Formula; Symmetry; Case; Method; Result
α-Ti; P63/mmc; -; DFT-PBE; "electronic DOS in a window of about ±0.2 eV centered on the Fermi energy 1.038 states/eV per atom; average band velocity magnitude at E_F 2.810 10⁵ m/s"
LiAgB₂; #187; under 6 GPa; DFT (LDA); electronic DOS in a window of about ±0.2 eV centered on the Fermi energy 0.148 states/eV per atom
TiNiGeV; #31; -; MS2; electronic DOS in a window of about ±0.2 eV centered on the Fermi energy 0.910 states/eV per atom
CoPt2NiSi2; R3m; at 12 GPa; DFT-r2SCAN; electronic DOS in a window of about ±0.2 eV centered on the Fermi energy 0.567 states/eV per atom